Simulation summary

Within HSE06, Cs2SeS2 (Cmc21) (-1% uniaxial strain along [001]) is found to have a maximum first-shell S–neighbour separation r_max of 2.214 Å.

WTiSSe3 (C2/m) (at 2 GPa) was studied in r²SCAN+D3(BJ), where its maximum first-shell S–neighbour separation r_max equals 2.485 Å and its (V − V0)/V0 equals -4.075 %.

PbGe2SSe2 (Imm2) was studied in r2SCAN, where its maximum first-shell S–neighbour separation r_max equals 2.954 Å.

Within HSE06, LiSeAsS (Cm) ((100) in-plane biaxial strain of +1%) is found to have a maximum first-shell S–neighbour separation r_max of 2.176 Å.

the vanadium molybdenum sulfide V2MoS8 (Cmm2) was studied in r²SCAN+D3(BJ), where its maximum first-shell S–neighbour separation r_max equals 2.382 Å.

Within r2SCAN, CaAg2SiS4 (Pmn2_1) ((001) in-plane biaxial strain of -1.5%) is found to have a maximum first-shell S–neighbour separation r_max of 2.130 Å and an ε⊥ (normal to the (001) plane) of 2.138 %.

HfBa2STe2Se (Immm) was studied in HSE06, where its maximum first-shell S–neighbour separation r_max equals 2.482 Å.

Within r²SCAN+D3(BJ), bismuthinite (bismuth trisulfide) (Pnma) (external pressure of 4 GPa) is found to have a maximum first-shell S–neighbour separation r_max of 2.931 Å and a (V − V0)/V0 of -8.059 %.

Within r²SCAN+D3(BJ), TiSOCl6 (P-1) is found to have a maximum first-shell S–neighbour separation r_max of 1.459 Å.

Hf3SSe3Te2 (Cm) (-0.8% biaxial strain in the (100) plane) was studied in r²SCAN+D3(BJ), where its maximum first-shell S–neighbour separation r_max equals 2.527 Å and its ε⊥ (normal to the (100) plane) equals 0.752 %.

sulfur(IV) oxide (Aea2) (external pressure of 2 GPa) was studied in HSE06+D3, where its maximum first-shell S–neighbour separation r_max equals 1.423 Å and its (V − V0)/V0 equals -15.58 %.

AlBi2S4I (C2/m) ((001) in-plane biaxial strain of -1%) was studied in r2SCAN, where its maximum first-shell S–neighbour separation r_max equals 2.678 Å and its ε⊥ (normal to the (001) plane) equals 0.954 %.

Within r2SCAN, SnY4SbS2 (P2/m) ((010) in-plane biaxial strain of -0.8%) is found to have a maximum first-shell S–neighbour separation r_max of 2.893 Å and an ε⊥ (normal to the (010) plane) of 0.619 %.

SrAg2GeS4 (Pmn21) (+1.5% biaxial strain in the (100) plane) was studied in HSE06, where its maximum first-shell S–neighbour separation r_max equals 2.554 Å and its ε⊥ (normal to the (100) plane) equals -1.560 %.

the lithium sulfide LiS8 (Cm) (external pressure of 4.5 GPa) was studied in r2SCAN, where its maximum first-shell S–neighbour separation r_max equals 1.891 Å and its (V − V0)/V0 equals -13.98 %.

Within HSE06, HgZnMg2SSe3 (Pm) (external pressure of 1 GPa) is found to have a maximum first-shell S–neighbour separation r_max of 2.566 Å and a (V − V0)/V0 of -1.738 %.

Within HSE06+D3, Sn2ZrS4Se2 (C2/m) ((001) in-plane biaxial strain of +1.5%) is found to have a maximum first-shell S–neighbour separation r_max of 2.608 Å and an ε⊥ (normal to the (001) plane) of -0.950 %.

Cd3MnS3Se (Amm2) was studied in PBEsol, where its maximum first-shell S–neighbour separation r_max equals 2.546 Å.

Cu2SO3 (P2_1/c) ((010) in-plane biaxial strain of +0.8%) was studied in r2SCAN, where its maximum first-shell S–neighbour separation r_max equals 1.536 Å and its ε⊥ (normal to the (010) plane) equals -0.749 %.

the yttrium indium sulfide Y3InS6 (Cmc2_1) (-1.5% strain applied along the [100] axis) was studied in HSE06, where its maximum first-shell S–neighbour separation r_max equals 2.914 Å and its ⟨ε⊥⟩ equals 0.352 %.

In2S3 (Cc) (-1.5% uniaxial strain along [010]) was studied in HSE06, where its maximum first-shell S–neighbour separation r_max equals 2.746 Å and its ⟨ε⊥⟩ equals 0.646 %.

wurtzite-stannite copper cadmium germanium sulfide (Pmn2_1) ((010) in-plane biaxial strain of +0.5%) was studied in HSE06, where its maximum first-shell S–neighbour separation r_max equals 2.568 Å and its ε⊥ (normal to the (010) plane) equals -0.458 %.

Ga2SeS (Cm) (-1% strain applied along the [100] axis) was studied in HSE06+D3, where its maximum first-shell S–neighbour separation r_max equals 2.370 Å and its ⟨ε⊥⟩ equals 0.872 %.

Within r²SCAN+D3(BJ), ScHSSe (Cmc2_1) is found to have a maximum first-shell S–neighbour separation r_max of 2.619 Å.

Within r2SCAN, Ag5SbS4 (C2/m) (+2% strain applied along the [100] axis) is found to have a maximum first-shell S–neighbour separation r_max of 2.957 Å and a ⟨ε⊥⟩ of -0.808 %.

Within r2SCAN, Fe4Sb4Se3S (P1) is found to have a maximum first-shell S–neighbour separation r_max of 2.310 Å.

Within HSE06+D3, Sn3SiS4Se4 (P2/m) ((100) in-plane biaxial strain of +0.75%) is found to have a maximum first-shell S–neighbour separation r_max of 2.576 Å and an ε⊥ (normal to the (100) plane) of -0.569 %.

Within r²SCAN+D3(BJ), orpiment (diarsenic trisulfide) (-3.6% strain applied along the [001] axis) is found to have a maximum first-shell S–neighbour separation r_max of 2.282 Å and a ⟨ε⊥⟩ of 2.021 %.

the tungsten vanadium tin sulfide W2VSnS8 (Imm2) was studied in r²SCAN+D3(BJ), where its maximum first-shell S–neighbour separation r_max equals 2.534 Å.

Cd8SeS3Te4 (Pm) (external pressure of 2 GPa) was studied in HSE06, where its maximum first-shell S–neighbour separation r_max equals 2.604 Å and its (V − V0)/V0 equals -3.881 %.

Within r²SCAN+D3(BJ), C24H12Cl4N4O2S8 (P-1) (external pressure of 1.5 GPa) is found to have a maximum first-shell S–neighbour separation r_max of 1.742 Å and a (V − V0)/V0 of -7.480 %.

the manganese titanium sulfide Mn2TiS4 (Cm) ((001) in-plane biaxial strain of -1.6%) was studied in r2SCAN, where its maximum first-shell S–neighbour separation r_max equals 2.619 Å and its ε⊥ (normal to the (001) plane) equals 1.138 %.